First-principles data

lithium peroxide (LiO) (#62) / DFT-r2SCAN / energy relative to the C2/m structure: -10.66 meV/atom